Calculated properties

CaNiSi3 (calcium nickel silicide) (I4mm), Va_Ni^{0} defect, 25-atom supercell, referenced to the pure elements | r2SCAN | formation energy 2.63 eV
Rb2NiBr4Cl2 (I4/mmm), Rb_i^{0} defect, 36-atom supercell, referenced to the pure elements | HSE06 (remark: doubtful: it includes the strain energy of another functional's geometry) | formation energy -2.04 eV
Mg3In intermetallic (P63/mmc), Mg_In^{0} defect, 24-atom simulation cell, In-rich chemical potentials | OFR2 (remark: doubtful: it includes the strain energy of another functional's geometry) | formation energy 0.58 eV
MnCo4Ga3 intermetallic (R-3m), Va_Co^{0} defect (8-fold site), 32-atom supercell, referenced to the pure elements | PBEsol | formation energy 0.81 eV